Calculated properties

chromium gallium carbide MAX phase, Ni at the Ga position, site fraction 1/8 by PBEsol → lattice constant a 2.812 Å, lattice constant c 12.45 Å, mean distance from the doped site to its 12 nearest neighbours 2.711 Å, change in volume per atom -0.829 %
BaSrHfNbO$_6$ in F$\bar{4}$3m, F at the O position, site fraction 1/24 by r2SCAN → lattice constant a 8.229 Å, mean distance from the doped site to its 2 nearest neighbours 2.178 Å, change in volume per atom 0.458 %